DFT results

gaseous IrH(PF3), name: hydrido(trifluorophosphine)iridium; ωB97M-V//ωB97X-D3(BJ) (remark: not checked against measurements); vertical ionization energy 8.09 eV; adiabatic ionization energy 7.82 eV; vertical electron affinity 1.01 eV; anion vertical detachment energy 2.98 eV
near-interfacial V_O in an amorphous Al2O3/In3GaZn2O8 bilayer, both layers amorphous, 1.4 Å into the amorphous Al2O3 from interface 2, total charge 0, reaction: the O vacancy + H2 → 2 H on its cations; HISS + transition-state theory with a kT/h prefactor (remark: one path at one site in one model; not checked against measurements); log10 of the zero-point-corrected reverse rate per second (at 125 °C) -17.9; log10 of the zero-point-corrected reverse rate per second (at 400 °C) -5.1
magnesium and hafnium co-doped GaN, hexagonal BN-like polymorph with planarity enforced, 25% and 25% of cation sites respectively, cell and ions relaxed to zero stress, single Ga24Mg12Hf12N48 SQS cell; DFT (LDA) (remark: not checked against measurements); lattice constant a 3.472 Å; lattice constant c 4.477 Å
α-PbO2-type polymorph of TiO2 with 3 substitutional Ce (Ti site) per 8 TiO2 units, single quasi-random supercell, zero stress; DFT-PBEsol (remark: the same calculation in r2SCAN+rVV10 missed its lab check; the α-PbO2-type cell is partly reconstructed; these methods wrongly put other TiO2 phases below rutile; the α-PbO2-type cell's phonons weren't tested); energy relative to the rutile phase -51.3 meV per formula unit
NH2/NH-terminated amorphous Si3N4 (4.3 NH2/nm², 4.3 NH/nm²), bis(ethylcyclopentadienyl)ruthenium adsorbed on a full inhibitor layer of 1,2,4-triazole (bound by triazole + NH2* → C2H2N3* + NH3; 3.4 per nm²), surface cell area 1.16 nm²; optB88-vdW//r2SCAN+rVV10 (remark: not checked against measurements; one patch of a glass that a learned potential made; the slab has a lower form); molecular adsorption energy (negative if bound) -1.09 eV
bare Pnma-NiSi(010) (shortest cell edge along b), F atom (bonded to Mo; 4.3 Å above the adsorbate-free surface's top heavy atom; one of 2 alike) of intact adsorbed MoF6, θ = 0.89 nm⁻²; r2SCAN on r2SCAN+rVV10 geometries (remark: the thin slab distorts; the surface is metastable, as it has a lower form; partly dissociated, with a bond stretched by over 18%; at best metastable, as a reacted form is lower); Bader charge of F (ground state) -0.60 e; range of the initial-state F 1s shifts over the like atoms (highest less lowest) 0.05 eV
the gas-phase reaction MoOF4 + cyclo[NHSiH2NHSiH2] → Mo(cyclo[NSiH2NHSiH2])(OH)F4, second reactant: a molecular model of a silazane ring of two Si; surface modeled: silicon nitride; ωB97X-D3(BJ) (remark: a structure keeps a stray imaginary mode); H-N distance (reacting bond in the second reactant) 1.00 Å; H-N Mayer bond order (reacting bond in the second reactant) 0.96
Si(111) with one H on each top Si atom, etch step (*Si)SiHF2 → *SiH + SiF2(g) (SiF2 leaving), 1.15 nm² supercell; ωB97M-V//r2SCAN+rVV10 (remark: not checked against measurements); reaction energy (to the adsorbed products, before desorption) 1.35 eV
SiClOC(CH3)(CHC(CH3)(O)) on the Si-termination of NiSi2(111); rev-vdW-DF2; O-Si bond length within the adsorbate 1.64 Å; Si-Cl bond length within the adsorbate 2.08 Å
reaction Ni(iPr-amd)* → Ni* + iPr-amd* on Ni-terminated δ-Ni2Si(100) (axes b < a < c), iPr-amd: N,N'-diisopropylacetamidinate; harmonic transition-state theory on optB88-vdW//rev-vdW-DF2 (remark: the same calculation in rev-vdW-DF2 missed its lab check on barriers); log10 of the forward rate constant in s⁻¹ (200 °C) 7.4; log10 of the forward rate constant in s⁻¹ (300 °C) 8.4; log10 of the forward rate constant in s⁻¹ (400 °C) 9.1; log10 of the backward rate constant in s⁻¹ (300 °C, per site at unit coverages) 7.8
4H-SiC in P63mc, Fe on Si's site, 4H polytype, charge -1, spin 5/2, on the hexagonal site of Si, about C3v symmetry, nucleus: Si with 4 C at 1.85 to 1.90 Å, 3.08 Å from the atom with the most spin, mean of 3 alike; DFT-HSE06 (remark: the isotropic part lacks core polarization); principal ²⁹Si hyperfine value (smallest in size) -2.02 MHz; principal ²⁹Si hyperfine value (middle in size) -2.51 MHz; principal ²⁹Si hyperfine value (largest in size) -4.14 MHz
gas-phase dissociation InMe2(iPr)⁺ → InMe(iPr) + CH3⁺; ωB97M-V//ωB97X-D3(BJ) (remark: not checked against measurements); dissociation energy at 0 K 5.19 eV
perovskite BaTiO3 with 1 Ga and 1 Nb both substituting for Ti per 8 formula units, most stable ordering identified (Cm), optimized at zero stress; DFT-PBEsol (remark: not checked against measurements); lowest zone-center optical phonon (40-atom cell, no LO-TO splitting) 97 cm-1; highest zone-center optical phonon (40-atom cell, no LO-TO splitting) 787 cm-1
fragmentation of an isolated GeF(OH)3 molecule into GeF(OH)2⁻ and OH upon electron attachment; CCSD(T)//ωB97X-D3(BJ) (remark: not checked against measurements); thermochemical threshold energy at 0 K 1.69 eV
amorphous InGaZnO4 with a low mass density of 5.53 g cm⁻³, In atom (neighbours O at 2.01, 2.11, 2.17, 2.19 and 2.20 Å; nearest metal In at 3.13 Å; 2.55 Å from the defect) at interstitial H (charge +1; as a hydroxyl; nearest metals In at 2.5 Å, Zn at 2.6 Å, In at 2.6 Å, Zn at 2.7 Å and Ga at 2.9 Å); DFT-r2SCAN (remark: not checked against measurements; a learned potential made the glass; includes a lasting rearrangement of the glass; without the cell's charged background, about 0.2 eV higher per unit of positive charge; with the core hole its sign may differ); initial-state In 1s binding-energy shift (relative to its element's mean in the defect-free film) 0.23 eV; initial-state In 1s binding-energy shift (relative to the same atom without the defect) -0.23 eV
GaN, fluorine–phosphorus defect pair (F(i)–P(N)), charge 0, spin 1/2, about Cs symmetry, nucleus: N with 4 Ga at 1.93 to 1.98 Å, 3.19 Å from the atom with the most spin; DD-PBE0 on HSE06 geometries (remark: this charge is never the stable one); isotropic ¹⁴N hyperfine coupling a 13.8 MHz; axial ¹⁴N hyperfine coupling b (A∥ = a + 2b) 4.81 MHz; net spin on the atom (in its Voronoi cell) 0.092 electrons
the gas-phase reaction [Zn(NHMe)2]2 → 2 Zn(NHMe)2; PBE0-D3(BJ) (remark: not checked against measurements); dissociation enthalpy at 298 K 147.1 kJ/mol; reaction entropy at 298 K and 1 bar 193 J/(mol K)
aqueous [Ni(C2H4NO2)(H2O)4]⁺, octahedral, triplet, ligand bound by 1 amine N and 1 carboxyl O; ligand, in any protonation state: glycinate; ωB97M-V/SMD//B3LYP-D4 with 12 explicit outer waters; total intrinsic atomic orbital charge on the outer waters 0.25 e
initially bare NiAl(110), after adsorbing 1.1 N per nm², reaction 1/2 N2(g) → N(surface), 0.92 nm² cell; r2SCAN+rVV10 (remark: this method missed its lab check); mean reaction energy (from zero up to this coverage) -0.53 eV
gas-phase reaction BiH2(OEt) → BiH3 + MeCHO; r2SCAN-D4//PBE0-D3(BJ) (remark: not checked against measurements); reaction enthalpy at 298 K 61.7 kJ/mol
gaseous FeCl2(CO)3, name: tricarbonyldichloroiron; ωB97M-V//ωB97X-D3(BJ) (remark: a ground state's spin is unsure); electronic energy of the triplet relative to the quintet 0.26 eV; electronic energy of the singlet relative to the quintet 0.40 eV
Ga-Zn-O in the amorphous phase (Ga:Zn at. ratio 1:1), Ga atom (neighbours O at 1.89, 1.95, 1.95, 1.95 and 2.01 Å; nearest metal Ga at 3.10 Å; 2.7 Å from the defect) at interstitial H (charge 0; as H on metal; nearest metals Zn at 1.8 Å, Ga at 2.6 Å, Ga at 2.7 Å, Ga at 2.8 Å and Ga at 2.9 Å); LAK on r2SCAN geometries (remark: a learned potential made the glass; the isotropic part lacks core polarization; this form is never the stable one in HSE06); isotropic ⁶⁹Ga hyperfine coupling -17.5 MHz; principal ⁶⁹Ga hyperfine value (smallest in size) -16.9 MHz; principal ⁶⁹Ga hyperfine value (middle in size) -17.5 MHz; principal ⁶⁹Ga hyperfine value (largest in size) -18.1 MHz
gaseous SiH2(NEt2)2, name: bis(diethylamino)silane (BDEAS); ωB97M-V//ωB97X-D3(BJ); change in the cation's energy on relaxing from the neutral's geometry -0.43 eV
gaseous SnCl3Br⁻, doublet, anion of: bromotrichlorotin; ωB97X-D3(BJ); zero-point energy 0.092 eV; lowest harmonic wavenumber 42 cm-1; highest harmonic wavenumber 330 cm-1